monoclinic K₂SnCl₆ / GGA-PBE / smallest separation between any tin atom and another atom: 2.465 Å
Zr₂NS (#166) / GGA-PBE / calculated electronic band gap: 0.0 eV
Ge₂Ga₂Te₅ (#164), +0.8% biaxial strain in the (0001) plane / rev-vdW-DF2 (remark: doubtful) / density of states within about 0.2 eV of the Fermi energy: 0.392 states/eV per atom / E(ε) − E(0): 0.893 meV atom⁻¹
CoNiSnS₄ (#8) / GGA-PBEsol / E_f: -0.4 eV/atom